{"compound": "bromellite (BeO)", "system": "substitutional B on the Be site (B_Be), charge state +1", "method": "DFT (PBEsol)", "on-site spring constant k_min of boron in the most compliant direction [eV/Å²]": 27.5, "B self-force constant in the principal direction of intermediate stiffness [eV/Å²]": 28.3, "on-site IFC of B (stiffest axis) [eV/Å²]": 28.3}